PtSrAs [P6$_{3}$/mmc, hexagonal]; DFT (r2SCAN); shear modulus: 34 GPa; Young's modulus: 90 GPa
alpha-cristobalite GaPO$_{4}$; DFT (r2SCAN); shear modulus: 25 GPa; Young's modulus: 53 GPa
Cr$_{4}$KO$_{8}$ [I4/m, tetragonal]; DFT (r2SCAN); shear modulus: 59 GPa; Young's modulus: 158 GPa
ordered LaErMgIn$_{0.5}$Al$_{0.5}$ [P-4m2, tetragonal]; DFT (r2SCAN); shear modulus: 30 GPa; Young's modulus: 76 GPa
Cu2BeO4 [Fd-3m]; r2SCAN+U; shear modulus: 112 GPa; Young's modulus: 284 GPa
Co7NiSi16 [Fm-3m]; DFT (r2SCAN); shear modulus: 82 GPa; Young's modulus: 217 GPa
FeSrO$_{2}$ [Cmcm, orthorhombic]; DFT (r2SCAN); shear modulus: 42 GPa; Young's modulus: 111 GPa
VMnB [Cmcm]; DFT (r2SCAN); shear modulus: 150 GPa; Young's modulus: 342 GPa
CoBa$_{4}$O$_{4}$S [P3m1, trigonal]; DFT (r2SCAN); shear modulus: 22 GPa; Young's modulus: 60 GPa
Fe$_{6}$SeO$_{12}$ [R-3, rhombohedral]; DFT (r2SCAN); shear modulus: 75 GPa; Young's modulus: 200 GPa
Ti$_{3}$Fe$_{4}$O$_{12}$ [C2/m, monoclinic]; r2SCAN+U; shear modulus: 75 GPa; Young's modulus: 197 GPa
Fe$_{3}$Y$_{2}$Si$_{4}$ [Cmcm, orthorhombic]; DFT (r2SCAN); shear modulus: 70 GPa; Young's modulus: 176 GPa
MnLiSi$_{2}$B$_{12}$ [Pnma, orthorhombic]; DFT (r2SCAN); shear modulus: 137 GPa; Young's modulus: 326 GPa
Nb3Mo9Mn8C4 [R32]; DFT (r2SCAN); shear modulus: 104 GPa; Young's modulus: 265 GPa
Bi$_{3}$In$_{4}$Sb [P4mm, tetragonal]; r2SCAN+rVV10; shear modulus: 17 GPa; Young's modulus: 44 GPa
double perovskite NbScCa$_{2}$O$_{6}$; DFT (r2SCAN); shear modulus: 96 GPa; Young's modulus: 241 GPa
Zn$_{5}$Mo [Cmmm, orthorhombic]; DFT (r2SCAN); shear modulus: 68 GPa; Young's modulus: 173 GPa
VO [Pm-3m, cubic]; DFT (r2SCAN); shear modulus: 157 GPa; Young's modulus: 388 GPa
AlFeCoLi$_{2}$S$_{5}$ [P1, triclinic]; DFT (r2SCAN); shear modulus: 22 GPa; Young's modulus: 59 GPa
Cu$_{2}$RhSr$_{2}$ [Immm, orthorhombic]; DFT (r2SCAN); shear modulus: 23 GPa; Young's modulus: 62 GPa
Fe$_{5}$CrTi$_{6}$N$_{2}$ [P4mm, tetragonal]; DFT (r2SCAN); shear modulus: 95 GPa; Young's modulus: 234 GPa
Fe$_{3}$Bi$_{2}$O$_{7}$ [P2$_{1}$, monoclinic]; r2SCAN+rVV10; shear modulus: 37 GPa; Young's modulus: 93 GPa
CuPrO$_{3}$ [Pnma, orthorhombic]; r2SCAN+U; shear modulus: 53 GPa; Young's modulus: 138 GPa
Bi$_{4}$Pd$_{4}$Hf$_{3}$ [P-43m, cubic]; DFT (r2SCAN); shear modulus: 37 GPa; Young's modulus: 99 GPa
AcFe4Al8 [I4/mmm]; DFT (r2SCAN); shear modulus: 75 GPa; Young's modulus: 180 GPa
BiSnHgSr$_{2}$Li [P3m1, trigonal]; DFT (r2SCAN); shear modulus: 26 GPa; Young's modulus: 62 GPa
NiNb$_{3}$ [Pm-3n, cubic]; DFT (r2SCAN); shear modulus: 85 GPa; Young's modulus: 221 GPa
V$_{2}$CoN$_{3}$ [R-3m, rhombohedral]; DFT-PBEsol; shear modulus: 220 GPa; Young's modulus: 546 GPa
BePN2 [Aea2]; DFT (r2SCAN); shear modulus: 136 GPa; Young's modulus: 326 GPa
ReCe$_{2}$N$_{3}$ [Immm, orthorhombic]; DFT (r2SCAN); shear modulus: 96 GPa; Young's modulus: 249 GPa
Ga$_{4}$Co$_{2}$Fe [Cmmm, orthorhombic]; DFT (r2SCAN); shear modulus: 71 GPa; Young's modulus: 179 GPa
Co2V2O7 [C2/c]; r2SCAN+U; shear modulus: 31 GPa; Young's modulus: 81 GPa